Computed values

With BEEF-vdW against the same mixture relaxed again, we obtain for NiZr2Si4SbTe in #65 (compare: mixture) a BEEF-vdW energy relative to the mixture of competing phases of 42 meV atom⁻¹. With BEEF-vdW against the same mixture relaxed again, we obtain for NiLaSb in #194 (compare: mixture) a BEEF-vdW energy relative to the mixture of competing phases of -30 meV atom⁻¹.